Q: What does r2SCAN give for Ge substituting for Fe in LiLa2FeO6 [R-3] (1 in 4) (remark: not the ground state)?
A: The substitution energy is 0.36 eV.

Task: estimate the PBEsol result for rhombohedral MgNiO3 [R-3].
Answer: ΔEf -1.57 eV atom⁻¹

Q: What does MACE-MPA-0 (machine-learned potential) give for monoclinic Cu4TiSiSe2Te4 [Cm] (remark: doubtful: the cell and its end members may not have kept one structure)?
A: The E_mix (ref. Cu2TiSeTe2 and Cu2SiSeTe2, both Cmc21) is 43.35 meV/atom.

Task: estimate the PBEsol+DMFT result for ZrVCo4 [F-43m].
Answer: largest local d moment surviving at long times in the paramagnet 1.226 Bohr magnetons and largest instantaneous d-shell moment m_inst 2.293 Bohr magnetons

Task: estimate the HSE06 result for a (100)-cut slab of ZrPd2Zn2 (about 11 Å thick (on the ordered crystal's own axes), with Pt for the outermost Pd).
Answer: calculated electronic band gap 0.00 eV

Q: What does PET-MAD-S 1.6 (machine-learned potential) give for Ti2W2AlC3 [P63mc]?
A: The GH is 127.2 GPa, the aggregate Young's modulus Y (VRH) is 314.6 GPa, the elastic constant C11 is 347.8 GPa, the elastic constant C12 is 109.4 GPa, the elastic constant C13 is 135.2 GPa and the elastic constant C33 is 337.0 GPa.

Q: What does MS-PBEl give for a substitutional copper impurity at the zinc site in tetragonal ZnGaAlS4 [I-4] (1 in 5)?
A: The calculated largest gap near EF is 2.664 eV and the calculated gap between the highest occupied and lowest unoccupied levels is 0.359 eV.

Q: What does PBEsol give for rhombohedral Rb2AuCl [R-3m]?
A: The elastic constant C13 is 11.31 GPa, the elastic constant C33 is 20.48 GPa, the elastic constant C44 is 10.81 GPa, the Poisson's ratio (Hill) is 0.296, the polycrystalline longitudinal sound velocity is 2.232 km s⁻¹ and the speed of sound (shear waves, polycrystal) is 1.202 km s⁻¹.

Task: estimate the HSE06 result for a neutral Sb vacancy in CaMg2AsSb [P3m1] (45-atom cell, from the pure elements) (remark: doubtful: it includes the strain energy of another functional's geometry).
Answer: formation energy E_f 3.53 eV

Task: estimate the r2SCAN result for the neutral copper vacancy in tetragonal Y2Ni4CuP3 [P-4m2] (40-atom cell, from the pure elements).
Answer: formation energy E_f -0.53 eV

Task: estimate the vdW-DF-C09 result for the (101) surface of IrNiSn4 [P4/mmm] (14.5 Å film) (remark: doubtful: it includes the strain energy of another functional's geometry).
Answer: surface energy per unit area 0.96 J m-2

Q: What does vdW-DF-cx give for the (110) surface of MoRh2Al [P4/mmm] (7.9 Å film)?
A: The vacuum work function is 4.81 eV.

Q: What does MVS give for tetragonal BaMgPt2Al (100) [I-4m2] (6.4 Å film)?
A: The calculated electronic band gap is 0.00 eV.

Task: estimate the PET-OMat-S (machine-learned potential) result for Cr12Pd3Rh [Fm-3].
Answer: volume 12.6 Å^3/atom

Task: estimate the optPBE-vdW result for the (11-20) surface of Zr2AlN [R-3m] (8.0 Å film) (remark: doubtful: it includes the strain energy of another functional's geometry).
Answer: surface energy per unit area 1.92 J m-2

Q: What does r2SCAN give for rhombohedral CoNi3Cu4 (11-20) [R3m] (6.2 Å film)?
A: The vacuum work function is 4.44 eV.

Q: What does r2SCAN give for orthorhombic Ti2RuCoSi2 (010) [Pmn2_1] (12.2 Å film)?
A: The mean nearest-neighbour distance is 2.420 angstrom, the z_max − z_min of the slab's atomic positions is 12.02 angstrom and the shortest nearest-neighbor distance is 2.301 angstrom.

Task: estimate the HISS result for the (100) surface of CdZn2S3 [Imm2] (7.7 Å film).
Answer: conduction band minimum below the vacuum level 3.39 eV

Q: What does BEEF-vdW give for the neutral titanium vacancy in trigonal TiPt2S2Se4 [P-3m1] (36-atom cell) (remark: doubtful: it relaxed to a cell whose proportions differ from the given one's by over 8%)?
A: The near-Fermi-level density of states (DOS, window half-width ≈ 0.4 eV) is 0.404 states/eV per atom.

Q: What does HSE06 give for tetragonal MgCuZn2Se4 (100) [I-42m] (8.4 Å film)?
A: The vacuum work function is 3.67 eV.

Task: estimate the PBEsol+DMFT result for tetragonal Zr5RuFe4 (110) [P4/mmm] (4.5 Å film).
Answer: largest local d moment surviving at long times in the paramagnet 0.754 Bohr magnetons, largest instantaneous d-shell moment m_inst 1.884 Bohr magnetons and quasiparticle mass enhancement 1.641

Q: What does PET-MAD-S 1.6 (machine-learned potential) give for the neutral tantalum vacancy in tetragonal Ta4CoSi [P4/mcc] (24-atom cell, from the pure elements)?
A: The formation energy E_f is 3.62 eV.

Task: estimate the r2SCANh result for monoclinic Cs2Ga2AsPO [Cm].
Answer: calculated electronic band gap 1.94 eV

Q: What does PBEsol give for a (100)-cut slab of KNa2VO4 (about 14 Å thick (on the ordered crystal's own axes))?
A: The conduction band minimum below the vacuum level is 2.70 eV.